Calculated properties

crystal & symmetry & case & theory & result \\
\hline
cubic ZrPdNiGa & F-43m & lattice fixed to that of ZrPdNiSn & HSEsol & spin polarization ratio near the Fermi energy -0.61 %; maximum local spin moment 0.260 μ_B \\
rhombohedral Nb$_{2}$W$_{3}$ & R-3m & - & HSE06 & ΔE$_{f}$ -0.07 eV per atom \\